Calculated properties

DFT (r2SCAN) predicts that DyPd2Ga3 [P6/mmm] has a bulk modulus of 126 GPa.
DFT (r2SCAN) predicts that TbTa2SbO8 [C2] has a bulk modulus of 145 GPa.